Simulation summary

Formula & Symmetry & Functional & E_f [eV per atom] \\
\hline
NiRhZnAl & No. 216 & r2SCAN & -0.64 \\